First-principles data

ZnBe3Te4 in #121; r2SCAN; incompressibility: 57 GPa
2H-AuAlO2 in P63/mmc; r2SCAN; total magnetic moment per atom: 0.00 μB/atom
Zr5N2 in #15; r2SCAN; G: 74 GPa; Young's modulus (Y): 192 GPa
Sc2Ge2O7 in #2; r2SCAN; incompressibility: 74 GPa
LaTeCl in #129; r2SCAN; calculated VBM–CBM gap: 0.98 eV
AgCdGaTe3 in #8, (112) surface; r2SCAN+rVV10; γ_surf: 0.39 J m⁻²
InVO4-III; r2SCAN+rVV10; heat of formation: -2.31 eV per atom
SmMgTl in #189; r2SCAN (remark: 4f moments left out); total magnetic moment per atom: 0.00 μB/atom
AuInTe2 in #72; r2SCAN; ε∞ (r2SCAN): 9.75
MgCdSe2 in I-42d, (110) surface; r2SCAN; ionisation energy: 6.31 eV
chalcopyrite In0.5Ga0.5P, gap: HSE06, wavelength: 589, thickness: 500; r2SCAN; calculated Kane energy at the minimum direct band gap: 7.53 eV
K3SmSb2O6 in #164; r2SCANh, of the electrons alone, at long wavelengths; optical anisotropy Δn: 0.057; index of refraction: 1.821